Sn3S2Te4, 2D sheet by PBE+D3 => calculated E_gap 0.0 eV
Rb4PdPtC4 (010) (space group No. 12), 5.3 Å slab by HSE06@PBE => calculated E_gap 1.5 eV
InGa3AlAs5 (space group No. 44) by GGA-PBE (remark: doubtful: the gap is so narrow that the bands may be crossed or inverted) => calculated E_gap 0.1 eV
Al3N2P (100) (space group No. 44), 6.7 Å slab by GGA-PBE => calculated E_gap 2.1 eV
beta′-CuZn (110), 6.3 Å slab by PBEsol+D3(BJ) => calculated E_gap 0.0 eV [expt.: bulk CuZn (Pm-3m): band gap 0 eV (metallic, no gap)]
Mo2SSe3 (space group No. 8), 2D sheet, 1 monolayer by HSE06@PBE => calculated E_gap 2.1 eV
rhombohedral Sb2Se3 by r2SCAN+D3(BJ) => calculated E_gap 0.2 eV [expt.: Sb2Se3 (phase not stated): band gap 1.2 eV (direct, approximate)]
BaSrHf2O6 (space group No. 121) by BLYP => calculated E_gap 3.9 eV